{"compound": "SiO2(101) (α-cristobalite, 4.9 single silanols/nm²)", "system": "reaction O-SiMe(NMe2)2* + NH3 → O-SiMe(NH2)(NMe2)* + HNMe2 (co-reactant's ligand exchange; following O-H* + SiMe(NMe2)3 → O-SiMe(NMe2)2* + HNMe2; the grafted Si is bonded to one O of the surface), lateral cell size 1.63 nm²", "method": "RPBE//r2SCAN+rVV10", "remark": "r2SCAN+rVV10 missed its lab check on barriers; a higher saddle may lie on the way; a lower path may exist", "activation barrier (from the adsorbed state) [eV]": 2.09, "transition-state energy (relative to the separated reactants) [eV]": 1.75, "reverse barrier (from the adsorbed products) [eV]": 2.03}